compound & system & method & remark & segregation energy relative to a substitutional site in bulk CoSi$_{2}$ (negative = favorable segregation) [eV] \\
\hline
substitutional Co on the Si site at the Si-terminated CoSi$_{2}$(111)/Ta-terminated WC-type TaN(0001) coincidence interface & substituting on the most compressed Si site, one antisite atom per 0.86 nm², matched at 7:12 surface cells, rotated by 10.9°, TaN strained by -2.2% and -2.2% & r²SCAN & not checked against measurements; an idealized interface, with no sites tried inside the TaN & 0.12 \\